compound	symmetry	functional	result
Zr2IrZn16	R3m	r²SCAN	avg. Bader vol. (Zr) 16.5 Å3; avg. Bader vol. (Ir) 20.7 Å3; avg. Bader vol. (Zn) 14.1 Å3
Y7Ir2Te2	Imm2	r²SCAN	avg. Bader vol. (Y) 19.4 Å3; avg. Bader vol. (Ir) 40.9 Å3; avg. Bader vol. (Te) 40.0 Å3
alpha-BIBO	-	r²SCAN	avg. Bader vol. (Bi) 20.4 Å3; avg. Bader vol. (B) 1.4 Å3; avg. Bader vol. (O) 14.8 Å3
BaZr4(AsO4)6	R-3	r²SCAN	avg. Bader vol. (Ba) 26.7 Å3; avg. Bader vol. (Zr) 10.1 Å3; avg. Bader vol. (As) 7.7 Å3; avg. Bader vol. (O) 17.4 Å3
Au3InSb2	I4/mmm	r²SCAN	avg. Bader vol. (Au) 24.8 Å3; avg. Bader vol. (In) 19.2 Å3; avg. Bader vol. (Sb) 22.8 Å3
V4Mo3Mn	P4/mmm	r²SCAN	avg. Bader vol. (V) 11.0 Å3; avg. Bader vol. (Mo) 17.9 Å3; avg. Bader vol. (Mn) 15.0 Å3
LiRh2Ga	Fm-3m	r²SCAN	avg. Bader vol. (Li) 2.8 Å3; avg. Bader vol. (Rh) 18.4 Å3; avg. Bader vol. (Ga) 11.5 Å3
Cs2NaCrO4	P2_1	r²SCAN+U	avg. Bader vol. (Cs) 33.5 Å3; avg. Bader vol. (Na) 8.5 Å3; avg. Bader vol. (Cr) 7.6 Å3; avg. Bader vol. (O) 17.6 Å3
Mg4NiIn	C2/c	r²SCAN	avg. Bader vol. (Mg) 8.6 Å3; avg. Bader vol. (Ni) 35.9 Å3; avg. Bader vol. (In) 51.8 Å3
NbW4Ir5	P4/mmm	r²SCAN	avg. Bader vol. (Nb) 12.8 Å3; avg. Bader vol. (W) 13.1 Å3; avg. Bader vol. (Ir) 17.1 Å3
Li4B9S9	P-1	r²SCAN	avg. Bader vol. (Li) 4.1 Å3; avg. Bader vol. (B) 5.6 Å3; avg. Bader vol. (S) 34.0 Å3
Ti2NiIr9	P4/mmm	r²SCAN	avg. Bader vol. (Ti) 8.2 Å3; avg. Bader vol. (Ni) 9.7 Å3; avg. Bader vol. (Ir) 15.8 Å3